Mn substituting for Fe in Sr3RuFe2O9 in P-3m1 (1 in 6) was studied in r²SCAN, where its electronic density of states near the Fermi level (within about 0.4 eV) equals 0.155 states/eV per atom, its spin polarization around the Fermi energy equals 8.28 %, its total spin magnetic moment of the cell equals 33.87 Bohr magnetons and its highest spin moment of any atom equals 3.642 Bohr magnetons.